Relaxed structures from a DFT study of interstitial C at the Frank partial of vacancy type in Si (Fd-3m)

They can include metastable forms and reference structures, such as a clean host or a free molecule. Learned potentials proposed many of the starting structures, and made any amorphous part.

The defect in the dipole's cell (CSi616), relaxed in r2SCAN:
617
Lattice="21.269 -20.057 -2.2998 19.0102 20.057 1.6686 0 0 15.3992" pbc="T T T"
Si 34.046 -6.059 -0.571
Si 34.066 -3.67 -0.583
Si 36.295 -2.791 -0.604
Si 31.863 -7.051 -0.544
Si 29.66 -3.217 -0.546
Si 22.997 -13.381 -0.357
Si 23.028 -11.028 -0.362
Si 29.714 -10.592 -0.442
Si 25.257 -10.156 -0.389
Si 25.292 -7.797 -0.388
Si 20.735 -7.298 -0.355
Si 27.486 -6.796 -0.418
Si 20.728 -4.991 -0.352
Si 27.528 -4.421 -0.397
Si 22.927 -4.214 -0.356
Si 18.607 -1.135 -0.382
Si 18.448 -17.276 -0.323
Si 20.718 -16.521 -0.336
Si 20.741 -14.171 -0.336
Si 16.184 -13.325 -0.3
Si 16.198 -10.963 -0.295
Si 18.479 -10.342 -0.328
Si 18.496 -8.023 -0.337
Si 14.021 -6.884 -0.297
Si 14.04 -4.549 -0.333
Si 16.347 -4.169 -0.349
Si 22.744 -1.935 -0.297
Si 11.761 -9.721 -0.201
Si 11.731 -7.332 -0.168
Si 24.851 -1.118 -0.21
Si 24.878 1.149 -0.161
Si 7.361 -6.056 -0.093
Si 9.664 -2.889 -0.051
Si 7.394 -3.637 -0.046
Si 2.821 -0.378 0.046
Si 7.313 0.44 0.131
Si 27.159 1.343 0.062
Si 9.549 -0.349 0.24
Si 30.79 0.343 1.16
Si 32.938 -2.882 1.342
Si 13.185 -1.369 1.268
Si 33.011 -0.443 1.255
Si 39.72 -0.378 1.324
Si 37.481 0.397 1.316
Si 30.737 -6.35 1.404
Si 30.774 -3.937 1.382
Si 15.464 -1.139 1.423
Si 30.627 2.894 1.367
Si 32.894 3.648 1.375
Si 32.921 6.069 1.407
Si 26.369 -13.254 1.542
Si 26.397 -10.878 1.531
Si 28.578 -9.882 1.494
Si 28.618 -7.494 1.495
Si 24.124 -7.134 1.543
Si 26.317 -3.858 1.54
Si 15.448 1.127 1.51
Si 28.557 7.341 1.463
Si 28.523 9.731 1.504
Si 21.864 -17.286 1.588
Si 24.121 -16.487 1.576
Si 17.318 -14.125 1.619
Si 24.141 -14.124 1.566
Si 19.595 -13.422 1.593
Si 19.623 -11.083 1.593
Si 21.877 -10.313 1.567
Si 15.108 -10.098 1.638
Si 21.897 -7.981 1.565
Si 15.107 -7.753 1.624
Si 17.396 -7.243 1.591
Si 17.418 -4.945 1.579
Si 24.126 -4.807 1.558
Si 19.636 -4.226 1.575
Si 12.97 -3.657 1.59
Si 19.603 -1.92 1.56
Si 21.743 -1.146 1.621
Si 21.712 1.154 1.647
Si 17.561 1.948 1.572
Si 23.946 4.187 1.623
Si 26.254 4.548 1.561
Si 19.551 5.005 1.643
Si 26.269 6.887 1.563
Si 21.784 8.044 1.628
Si 21.799 10.361 1.634
Si 24.083 10.974 1.584
Si 24.097 13.338 1.609
Si 12.835 -10.65 1.708
Si 26.072 -1.57 1.717
Si 23.857 1.916 1.736
Si 17.354 4.225 1.663
Si 12.77 4.421 1.732
Si 19.547 7.313 1.657
Si 14.989 7.807 1.707
Si 15.023 10.167 1.715
Si 17.25 11.045 1.68
Si 17.282 13.397 1.685
Si 19.537 14.19 1.659
Si 19.567 16.54 1.672
Si 21.839 17.296 1.659
Si 8.416 -6.999 1.815
Si 10.661 -6.372 1.781
Si 10.665 -3.952 1.832
Si 12.799 6.8 1.752
Si 10.566 10.601 1.773
Si 3.978 -3.55 1.906
Si 6.25 -2.801 1.896
Si 3.994 2.803 1.949
Si 10.69 3.146 1.931
Si 6.229 3.663 1.937
Si 6.239 6.059 1.913
Si 8.418 7.06 1.88
Si 6.195 -0.388 2.031
Si 3.957 0.409 1.985
Si 27.697 0.122 2.05
Si 10.571 0.679 2.221
Si 29.723 -0.68 2.998
Si 12.615 -0.118 3.134
Si 36.294 -2.79 3.248
Si 36.333 -0.395 3.226
Si 34.101 0.402 3.198
Si 31.874 -7.068 3.324
Si 34.046 -6.053 3.28
Si 34.064 -3.658 3.269
Si 29.601 -3.149 3.267
Si 34.032 2.818 3.29
Si 36.302 3.568 3.274
Si 29.623 3.969 3.323
Si 31.867 7.017 3.346
Si 29.716 -10.595 3.413
Si 27.48 -6.791 3.428
Si 27.514 -4.413 3.442
Si 16.453 -1.901 3.373
Si 14.234 1.583 3.43
Si 29.623 6.391 3.372
Si 27.447 10.669 3.445
Si 18.433 -17.277 3.528
Si 20.709 -16.523 3.514
Si 20.738 -14.172 3.516
Si 22.995 -13.382 3.494
Si 23.027 -11.029 3.489
Si 18.479 -10.342 3.522
Si 25.256 -10.155 3.461
Si 18.497 -8.023 3.514
Si 25.289 -7.795 3.461
Si 20.736 -7.296 3.494
Si 20.73 -4.99 3.497
Si 14.037 -4.549 3.518
Si 16.343 -4.17 3.504
Si 22.93 -4.211 3.49
Si 22.749 -1.932 3.549
Si 18.594 -1.135 3.476
Si 18.545 1.165 3.511
Si 27.314 3.68 3.506
Si 22.859 4.969 3.542
Si 22.885 7.266 3.547
Si 25.173 7.78 3.488
Si 25.172 10.123 3.5
Si 22.96 14.144 3.544
Si 16.182 -13.324 3.551
Si 16.197 -10.961 3.556
Si 14.02 -6.883 3.554
Si 24.853 -1.106 3.626
Si 20.685 1.941 3.558
Si 13.97 3.867 3.63
Si 20.644 4.246 3.562
Si 16.155 4.819 3.598
Si 16.156 7.147 3.622
Si 18.381 7.998 3.587
Si 18.401 10.33 3.598
Si 20.654 11.104 3.565
Si 13.915 13.256 3.65
Si 20.682 13.442 3.577
Si 16.14 14.135 3.618
Si 16.166 16.498 3.619
Si 18.421 17.301 3.605
Si 11.761 -9.717 3.65
Si 11.731 -7.329 3.682
Si 24.831 1.16 3.698
Si 11.665 7.494 3.691
Si 11.703 9.884 3.693
Si 13.884 10.882 3.651
Si 7.361 -6.053 3.757
Si 7.395 -3.635 3.803
Si 9.665 -2.887 3.799
Si 9.558 6.326 3.803
Si 2.823 -0.38 3.904
Si 0.575 0.394 3.891
Si 27.107 1.397 3.878
Si 7.365 2.877 3.865
Si 9.547 3.895 3.851
Si 7.315 0.44 3.98
Si 9.551 -0.348 4.089
Si 30.722 0.366 4.983
Si 13.183 -1.367 5.121
Si 32.958 -0.427 5.087
Si 30.723 -6.316 5.24
Si 30.738 -3.885 5.203
Si 32.915 -2.865 5.183
Si 39.696 -0.378 5.177
Si 37.443 0.395 5.17
Si 30.61 2.914 5.223
Si 32.882 3.654 5.227
Si 28.577 -9.873 5.343
Si 28.615 -7.482 5.342
Si 15.461 -1.138 5.279
Si 32.917 6.074 5.259
Si 28.552 7.357 5.317
Si 21.862 -17.285 5.434
Si 24.121 -16.486 5.424
Si 24.141 -14.122 5.415
Si 19.59 -13.424 5.444
Si 26.369 -13.251 5.391
Si 19.62 -11.084 5.444
Si 26.397 -10.873 5.381
Si 21.875 -10.313 5.418
Si 21.897 -7.98 5.416
Si 17.397 -7.242 5.442
Si 24.123 -7.131 5.393
Si 17.421 -4.944 5.43
Si 24.125 -4.802 5.406
Si 19.639 -4.224 5.425
Si 26.314 -3.849 5.387
Si 12.968 -3.655 5.441
Si 19.609 -1.918 5.411
Si 15.43 1.127 5.366
Si 17.536 1.951 5.432
Si 26.225 4.614 5.395
Si 26.255 6.937 5.409
Si 28.522 9.743 5.355
Si 24.078 10.991 5.434
Si 17.31 -14.127 5.471
Si 15.108 -10.097 5.489
Si 15.108 -7.752 5.475
Si 21.75 -1.141 5.471
Si 21.681 1.159 5.498
Si 17.347 4.228 5.511
Si 23.927 4.206 5.469
Si 19.541 5.012 5.487
Si 19.541 7.318 5.506
Si 21.778 8.048 5.475
Si 21.797 10.365 5.481
Si 17.251 11.042 5.532
Si 24.095 13.349 5.459
Si 17.282 13.395 5.539
Si 19.537 14.188 5.512
Si 19.567 16.538 5.526
Si 21.84 17.292 5.512
Si 12.835 -10.648 5.559
Si 10.66 -6.372 5.633
Si 26.055 -1.562 5.559
Si 23.815 1.938 5.584
Si 12.772 4.421 5.584
Si 12.8 6.8 5.604
Si 14.991 7.805 5.559
Si 15.024 10.165 5.569
Si 10.571 10.59 5.633
Si 8.415 -6.997 5.666
Si 10.664 -3.952 5.683
Si 6.252 -2.803 5.747
Si 8.419 7.057 5.733
Si 3.981 -3.552 5.759
Si 27.672 0.138 5.842
Si 3.965 0.409 5.836
Si 3.997 2.803 5.8
Si 10.691 3.147 5.782
Si 6.231 3.663 5.788
Si 6.24 6.058 5.764
Si 6.201 -0.389 5.881
Si 10.569 0.68 6.072
Si 29.676 -0.656 6.847
Si 12.609 -0.119 6.988
Si 34.033 -6.042 7.13
Si 34.036 -3.646 7.119
Si 29.59 -3.125 7.116
Si 36.273 -2.787 7.099
Si 36.283 -0.393 7.084
Si 34.026 0.4 7.061
Si 34.009 2.817 7.147
Si 36.287 3.565 7.127
Si 31.851 -7.034 7.173
Si 16.46 -1.902 7.226
Si 29.605 3.994 7.176
Si 29.618 6.407 7.226
Si 31.865 7.021 7.2
Si 22.996 -13.379 7.343
Si 23.028 -11.026 7.338
Si 29.714 -10.59 7.261
Si 25.256 -10.15 7.31
Si 25.291 -7.789 7.31
Si 20.737 -7.293 7.345
Si 27.479 -6.781 7.277
Si 20.734 -4.986 7.348
Si 27.514 -4.399 7.29
Si 22.935 -4.203 7.341
Si 18.603 -1.135 7.33
Si 14.228 1.583 7.291
Si 27.284 3.772 7.319
Si 25.158 7.807 7.336
Si 25.165 10.141 7.35
Si 27.444 10.673 7.298
Si 18.435 -17.276 7.373
Si 20.71 -16.521 7.361
Si 20.74 -14.171 7.364
Si 16.173 -13.328 7.403
Si 16.194 -10.965 7.407
Si 18.477 -10.342 7.373
Si 18.497 -8.023 7.364
Si 14.018 -6.885 7.405
Si 14.037 -4.55 7.368
Si 16.343 -4.171 7.354
Si 22.757 -1.923 7.403
Si 18.531 1.165 7.363
Si 20.666 1.945 7.41
Si 20.624 4.251 7.407
Si 22.831 4.98 7.385
Si 22.874 7.275 7.396
Si 18.383 7.996 7.442
Si 18.404 10.328 7.45
Si 20.657 11.101 7.417
Si 20.685 13.439 7.428
Si 22.962 14.141 7.4
Si 11.756 -9.723 7.503
Si 11.729 -7.333 7.534
Si 24.862 -1.086 7.483
Si 24.786 1.181 7.538
Si 13.972 3.867 7.483
Si 16.159 4.818 7.452
Si 16.158 7.145 7.474
Si 11.667 7.493 7.546
Si 13.883 10.886 7.503
Si 13.91 13.263 7.503
Si 16.137 14.137 7.47
Si 16.158 16.501 7.474
Si 18.416 17.301 7.457
Si 7.361 -6.056 7.61
Si 27.061 1.5 7.594
Si 11.704 9.883 7.553
Si 7.395 -3.637 7.655
Si 9.665 -2.888 7.65
Si 2.824 -0.38 7.748
Si 0.577 0.395 7.731
Si 7.367 2.877 7.716
Si 9.548 3.893 7.702
Si 9.56 6.325 7.655
Si 7.316 0.44 7.832
Si 9.551 -0.349 7.94
Si 30.613 0.41 8.853
Si 32.89 -2.863 9.047
Si 13.181 -1.369 8.97
Si 32.876 -0.427 8.969
Si 39.704 -0.378 9.013
Si 37.455 0.396 8.998
Si 30.706 -6.287 9.102
Si 30.697 -3.84 9.084
Si 15.459 -1.138 9.127
Si 30.577 2.906 9.072
Si 32.86 3.648 9.085
Si 32.906 6.064 9.113
Si 26.369 -13.251 9.24
Si 26.397 -10.873 9.229
Si 28.577 -9.871 9.191
Si 28.611 -7.479 9.191
Si 24.135 -7.11 9.242
Si 26.344 -3.803 9.24
Si 15.436 1.127 9.223
Si 26.178 4.664 9.212
Si 28.543 7.353 9.177
Si 28.518 9.739 9.205
Si 21.862 -17.285 9.282
Si 24.12 -16.486 9.272
Si 17.316 -14.124 9.317
Si 24.141 -14.122 9.264
Si 19.594 -13.419 9.292
Si 19.626 -11.078 9.292
Si 21.881 -10.304 9.267
Si 15.09 -10.117 9.338
Si 21.907 -7.967 9.264
Si 15.098 -7.767 9.324
Si 17.39 -7.25 9.291
Si 17.417 -4.95 9.279
Si 24.148 -4.773 9.254
Si 19.636 -4.227 9.275
Si 12.968 -3.658 9.291
Si 19.619 -1.921 9.266
Si 21.761 -1.139 9.327
Si 21.665 1.159 9.344
Si 17.545 1.949 9.295
Si 23.898 4.203 9.299
Si 19.549 5.008 9.349
Si 26.242 6.97 9.253
Si 21.781 8.045 9.333
Si 21.799 10.362 9.336
Si 24.081 10.981 9.298
Si 24.096 13.342 9.317
Si 12.813 -10.686 9.408
Si 26.116 -1.494 9.401
Si 17.353 4.227 9.367
Si 12.773 4.418 9.435
Si 19.544 7.314 9.361
Si 14.992 7.804 9.409
Si 15.026 10.164 9.417
Si 17.253 11.042 9.382
Si 17.285 13.394 9.387
Si 19.539 14.187 9.361
Si 19.569 16.538 9.374
Si 21.842 17.292 9.361
Si 8.415 -7.003 9.517
Si 10.659 -6.375 9.483
Si 10.664 -3.954 9.533
Si 23.794 1.932 9.451
Si 12.803 6.795 9.454
Si 10.561 10.611 9.482
Si 3.981 -3.552 9.61
Si 6.251 -2.803 9.597
Si 3.996 2.803 9.648
Si 10.692 3.145 9.633
Si 6.231 3.663 9.637
Si 6.24 6.059 9.613
Si 8.418 7.06 9.581
Si 6.199 -0.389 9.73
Si 3.962 0.409 9.683
Si 27.455 0.486 9.681
Si 10.569 0.679 9.922
Si 29.574 -0.475 10.828
Si 12.609 -0.121 10.838
Si 36.286 -2.789 10.939
Si 36.314 -0.395 10.905
Si 34.074 0.403 10.88
Si 31.862 -7.051 11.004
Si 34.042 -6.054 10.969
Si 34.057 -3.662 10.952
Si 29.524 -3.064 11.008
C 26.768 1.689 10.981
Si 34.017 2.82 10.998
Si 27.134 3.552 11.037
Si 36.291 3.567 10.97
Si 31.817 6.969 11.05
Si 29.714 -10.592 11.107
Si 27.471 -6.789 11.125
Si 16.454 -1.903 11.072
Si 14.226 1.582 11.143
Si 29.489 3.816 11.051
Si 29.56 6.312 11.068
Si 18.437 -17.277 11.219
Si 20.711 -16.522 11.209
Si 20.74 -14.172 11.212
Si 22.996 -13.381 11.191
Si 16.181 -13.321 11.247
Si 23.027 -11.029 11.186
Si 18.484 -10.333 11.22
Si 25.254 -10.155 11.158
Si 18.506 -8.012 11.212
Si 25.286 -7.796 11.16
Si 20.748 -7.278 11.192
Si 20.752 -4.966 11.194
Si 14.036 -4.554 11.217
Si 27.501 -4.411 11.151
Si 16.341 -4.173 11.203
Si 22.957 -4.174 11.187
Si 22.823 -1.883 11.25
Si 18.596 -1.136 11.174
Si 18.552 1.164 11.226
Si 25.171 7.774 11.213
Si 25.171 10.117 11.217
Si 27.446 10.665 11.151
Si 16.201 -10.959 11.254
Si 11.753 -9.732 11.348
Si 14.016 -6.889 11.253
Si 24.944 -1.044 11.345
Si 24.989 1.232 11.309
Si 20.695 1.938 11.28
Si 13.972 3.866 11.335
Si 20.646 4.244 11.267
Si 16.16 4.819 11.304
Si 22.86 4.966 11.251
Si 16.158 7.146 11.325
Si 22.882 7.263 11.252
Si 18.383 7.996 11.294
Si 18.404 10.328 11.301
Si 13.883 10.884 11.346
Si 20.657 11.101 11.269
Si 13.912 13.26 11.342
Si 20.685 13.439 11.279
Si 16.138 14.137 11.314
Si 22.962 14.142 11.251
Si 16.16 16.5 11.314
Si 18.417 17.301 11.301
Si 11.727 -7.34 11.381
Si 11.666 7.493 11.39
Si 11.703 9.883 11.391
Si 7.361 -6.057 11.459
Si 7.395 -3.638 11.504
Si 9.664 -2.889 11.5
Si 9.559 6.325 11.503
Si 2.821 -0.379 11.595
Si 0.574 0.395 11.576
Si 7.366 2.877 11.565
Si 9.547 3.894 11.551
Si 7.315 0.44 11.681
Si 9.55 -0.349 11.79
Si 28.284 1.216 12.006
Si 13.18 -1.371 12.82
Si 33.08 -0.475 12.825
Si 30.894 0.33 12.78
Si 37.456 0.395 12.845
Si 30.725 -6.315 12.927
Si 30.744 -3.883 12.883
Si 32.943 -2.897 12.887
Si 39.704 -0.377 12.861
Si 30.609 2.841 12.921
Si 32.884 3.652 12.945
Si 28.578 -9.872 13.038
Si 28.616 -7.481 13.036
Si 15.458 -1.14 12.976
Si 32.918 6.068 12.955
Si 28.55 7.328 13.01
Si 21.862 -17.284 13.132
Si 24.12 -16.486 13.122
Si 24.141 -14.122 13.113
Si 19.593 -13.423 13.141
Si 26.369 -13.251 13.089
Si 19.621 -11.084 13.141
Si 26.397 -10.873 13.078
Si 21.874 -10.316 13.116
Si 21.894 -7.985 13.115
Si 17.399 -7.241 13.139
Si 24.118 -7.144 13.094
Si 17.425 -4.942 13.127
Si 24.114 -4.821 13.111
Si 19.645 -4.221 13.121
Si 26.303 -3.898 13.103
Si 12.967 -3.659 13.14
Si 19.623 -1.915 13.101
Si 15.435 1.125 13.072
Si 17.543 1.948 13.142
Si 26.242 4.49 13.074
Si 26.274 6.843 13.099
Si 28.517 9.72 13.056
Si 24.082 10.979 13.149
Si 17.316 -14.127 13.165
Si 15.108 -10.099 13.186
Si 15.109 -7.754 13.173
Si 21.769 -1.143 13.16
Si 21.791 1.155 13.174
Si 17.356 4.226 13.216
Si 23.933 4.197 13.183
Si 19.555 5.007 13.198
Si 19.546 7.313 13.211
Si 21.784 8.041 13.184
Si 21.8 10.359 13.187
Si 17.251 11.044 13.231
Si 24.097 13.341 13.167
Si 17.282 13.396 13.235
Si 19.537 14.189 13.209
Si 19.567 16.539 13.221
Si 21.84 17.294 13.21
Si 12.835 -10.655 13.256
Si 10.658 -6.378 13.33
Si 26.07 -1.621 13.296
Si 23.956 1.923 13.254
Si 12.771 4.421 13.284
Si 12.8 6.799 13.302
Si 14.99 7.807 13.258
Si 15.024 10.166 13.265
Si 10.565 10.601 13.321
Si 8.414 -7.006 13.366
Si 10.663 -3.957 13.382
Si 6.25 -2.802 13.446
Si 8.418 7.06 13.429
Si 3.979 -3.55 13.458
Si 3.961 0.41 13.532
Si 3.995 2.804 13.497
Si 10.691 3.146 13.482
Si 6.23 3.664 13.486
Si 6.24 6.059 13.462
Si 6.198 -0.388 13.579
Si 27.803 -0.147 13.81
Si 10.567 0.679 13.771
Si 29.87 -0.796 14.63
Si 12.608 -0.121 14.687
Si 36.359 -0.397 14.782
Si 34.138 0.399 14.766
Si 34.046 2.813 14.84
Si 36.309 3.565 14.826
Si 16.463 -1.9 14.918
Si 29.63 3.949 14.865
Si 29.625 6.374 14.915
Si 31.867 7.012 14.894
Si 14.225 1.582 14.99
Si 27.325 3.629 15.032
Si 25.185 7.739 15.036
Si 27.446 10.66 14.996
Si 18.586 1.165 15.051
Si 20.739 1.934 15.09
Si 20.649 4.24 15.115
Si 22.86 4.965 15.107
Si 22.889 7.261 15.101
Si 18.382 7.997 15.141
Si 25.178 10.093 15.051
Si 18.402 10.329 15.149
Si 20.655 11.101 15.117
Si 20.683 13.44 15.127
Si 22.96 14.144 15.098
Si 13.972 3.867 15.182
Si 16.159 4.82 15.151
Si 16.157 7.147 15.173
Si 11.664 7.495 15.24
Si 11.702 9.885 15.239
Si 13.882 10.885 15.196
Si 13.911 13.261 15.193
Si 16.137 14.137 15.164
Si 16.161 16.501 15.163
Si 18.417 17.303 15.15
Si 0.573 0.396 15.427
Si 7.364 2.877 15.414
Si 9.545 3.894 15.4
Si 9.558 6.326 15.352
